Simulation summary

Q: What does DFT-r2SCAN give for monoclinic Sr₂AuGaN [P2₁/m]?
A: The interband contribution to ε_2 at 0.5 eV is 38, the interband contribution to ε_2 at 0.75 eV is 26, the interband contribution to ε_2 at 1 eV is 14, the interband contribution to ε_2 at 1.25 eV is 9.8, the interband contribution to ε_2 at 1.5 eV is 6.0 and the interband contribution to ε_2 at 2 eV is 4.5.

Q: What does DFT-r2SCAN give for the 155Gd Mössbauer spectrum of Gd2Ir2Be [Immm]?
A: The Gd IS (vs. SmPd₃ source) is 0.09 mm/s, the electric quadrupole interaction parameter eQV_zz for gadolinium is -6.11 mm/s, the gadolinium electric field gradient (V_zz) is -13.9 ×10²¹ V/m² and the Gd quadrupolar asymmetry parameter η_Q is 0.47.

Task: estimate the r2SCAN+U result for quadruple perovskite PrMn₇O₁₂ [C2/m].
Answer: interband contribution to ε_2 at 3 eV 1.6 and interband contribution to ε_2 at 5 eV 4.9

Q: What does r2SCAN+rVV10 give for orthorhombic Cu₂SnTe₃ [Fdd2]?
A: The PDOS(E_F) of copper 3d orbitals per eV per atom of Cu is 0.031, the PDOS(E_F) of tin 5s orbitals per eV per atom of Sn is 0.035, the PDOS(E_F) of tin 5p orbitals per eV per atom of Sn is 0.010, the PDOS(E_F) of tellurium 5s orbitals per eV per atom of Te is 0.003 and the PDOS(E_F) of tellurium 5p orbitals per eV per atom of Te is 0.061.

Task: estimate the r2SCAN+rVV10 result for C5H11Cl2NO2PtS [P1].
Answer: nearest-neighbour bond length d(H–O) 1.01 Å, nearest-neighbour bond length d(N–H) 1.02 Å, nearest-neighbour bond length d(H–C) 1.09 Å, nearest-neighbour bond length d(C–O) 1.23 Å, nearest-neighbour bond length d(C–S) 1.80 Å and nearest-neighbour bond length d(N–Pt) 2.04 Å

Q: What does DFT-r2SCAN give for monoclinic Ca₆Pt₂O [P2₁/c]?
A: The mean atomic volume is 25.3 A^3/atom.

Task: estimate the DFT-r2SCAN result for tetragonal BiInSnO₆ [P4₂nm].
Answer: ratio of bulk modulus to shear modulus 2.29, longitudinal wave velocity 5.99 km s⁻¹, transverse sound velocity 3.14 km s⁻¹, v_m 3.52 km s⁻¹, Θ_D 446 K and κ_L,min 1.2 W/(m K)

Q: What does DFT-HSE06 give for monoclinic Rb₃Sr₂UTe₆ [C2/m]?
A: The calculated direct band gap is 1.55 eV.

Q: What does DFT-r2SCAN give for Ru2ZnSn [Fm-3m]?
A: The calculated electronic band gap E_g with SOC included is 0.00 eV.

Q: What does r2SCAN+rVV10 shifted to the HSE06 gap give for monoclinic BaPaBr₆ [C2/m]?
A: The n(0) is 1.76, the electronic contribution to the dielectric constant is 3.11, the index of refraction n for 589 nm light is 1.79, the long-wavelength refractive-index anisotropy is 0.038, the 589 nm birefringence is 0.041 and the Abbe number (ν_d) is 36.

Task: estimate the DFT-r2SCAN result for Mo2NiPd8 [C2/m].
Answer: mean atomic volume 14.6 A^3/atom

Q: What does DFT-r2SCAN give for tetragonal Ba₄AgIn [P4/mmm]?
A: The net spin moment is 0.18 μ_B/atom.

Q: What does DFT-r2SCAN give for monoclinic KLiZnO₂ [C2/m]?
A: The potassium electric field gradient (V_zz) is -1.82 ×10²¹ V/m², the K quadrupolar asymmetry parameter η_Q is 0.24, the absolute value of the nuclear quadrupole coupling constant of potassium is 2.65 MHz, the highest K NQR frequency is 1.34 MHz, the lithium electric field gradient (V_zz) is -0.094 ×10²¹ V/m² and the Li quadrupolar asymmetry parameter η_Q is 0.85.

Q: What does r2SCAN+U give for monoclinic Sr₄V₄O₁₁ [Pm]?
A: The C11 is 236 GPa, the C12 is 102 GPa, the C13 is 73.4 GPa, the C22 is 284 GPa, the C23 is 98.0 GPa and the C33 is 238 GPa.

Q: What does DFT-r2SCAN give for Ta2RuPd [P4/mmm]?
A: The absolute value of the nuclear quadrupole coupling constant of ruthenium is 57.1 MHz, the highest Ru NQR frequency is 17.1 MHz, the palladium electric field gradient (V_zz) is -2.20 ×10²¹ V/m², the Pd quadrupolar asymmetry parameter η_Q is 0.00, the absolute value of the nuclear quadrupole coupling constant of palladium is 35.1 MHz and the highest Pd NQR frequency is 10.5 MHz.

Q: What does DFT-r2SCAN give for trigonal ordered Ba₀.₅Sr₀.₅AuGa [P-3m1]?
A: The mean atoms-in-molecules (AIM) basin volume for Ba is 28.4 Å^3, the mean atoms-in-molecules (AIM) basin volume for Sr is 19.3 Å^3, the mean atoms-in-molecules (AIM) basin volume for Au is 33.0 Å^3 and the mean atoms-in-molecules (AIM) basin volume for Ga is 23.5 Å^3.

Q: What does DFT-r2SCAN give for hexagonal MnFe₃ [P-6m2]?
A: The formation energy from the elements is 0.19 eV per atom.

Task: estimate the DFT-HSE06 result for Ti2NbSe4 [C2/m].
Answer: calculated band gap 0.00 eV

Task: estimate the r2SCAN+U+rVV10 result for rhombohedral Mg₃MnBr₈ [R-3m].
Answer: mean atomic volume 26.7 A^3/atom

Q: What does r2SCAN+U give for orthorhombic TlMnP₃O₉ [Pnma]?
A: The nearest-neighbour bond length d(P–O) is 1.47 Å, the nearest-neighbour bond length d(Mn–O) is 2.11 Å and the nearest-neighbour bond length d(Tl–O) is 2.79 Å.

Q: What does r2SCAN+rVV10 give for monoclinic Rb₃Bi₂PuTe₆ [C2/m]?
A: The net spin moment is 0.00 μ_B/atom.

Q: What does DFT-r2SCAN give for PtAg2 [P-3m1]?
A: The electronic density of states at the Fermi level N(E_F) is 0.35 per eV per atom.

Task: estimate the DFT-r2SCAN result for monoclinic YMg₁₁Rh [C2/m].
Answer: mean atoms-in-molecules (AIM) basin volume for Y 22.0 Å^3, mean atoms-in-molecules (AIM) basin volume for Mg 13.6 Å^3 and mean atoms-in-molecules (AIM) basin volume for Rh 75.8 Å^3

Q: What does DFT-r2SCAN give for cubic V [Pm-3n]?
A: The interband contribution to ε_2 at 0.5 eV is 149, the interband contribution to ε_2 at 0.75 eV is 92, the interband contribution to ε_2 at 1 eV is 62, the interband contribution to ε_2 at 1.25 eV is 44, the interband contribution to ε_2 at 1.5 eV is 40 and the interband contribution to ε_2 at 2 eV is 29.